crystal; space group; theory; remark; energy of mixing from Sr2TiNbO6 and Ba2TiNbO6 in the P4/mmm structure [meV/atom]
BaSrTiNbO6; Pmmm, no. 47; r²SCAN; doubtful: it includes the strain energy of another functional's geometry; 3.325